Simulation summary

- RbRa2IO6 (R-3): HSE06 calculated minimum direct energy gap 4.75 eV, calculated band-gap energy (incl. SOC) 4.47 eV, calculated lowest direct energy gap with spin–orbit effects 4.75 eV